DFT results

amorphous form of AlOF, reaction Al(CO)2* + 3 F* → Al vacancy + AlF3(CO)2(g) at a top Al atom (originally bonded to 4 F and 2 O), reconstructed surface, 1.39 nm² cell by ωB97M-V//r²SCAN+rVV10 (remark: not checked against measurements; a state may be metastable; one site of one small amorphous model) → energy to desorb the etch product 3.32 eV
Si0.5Ge0.5(100)-(2×1), with one F on each dimer atom, etch step (*Si)SiF3 + F(g) → *Si• + SiF4(g) (F• breaking the last Si-Si back bond; once the site has reacted with 2 F2), at a site where one Si atom starts bonded to F at 1.56, F at 1.59, F at 1.60, Si at 2.34 Å, 1.22 nm² cell by RPBE//r²SCAN+rVV10 (remark: not checked against measurements; one random arrangement of the alloy) → ΔE_r from isolated reactants to desorbed products -4.93 eV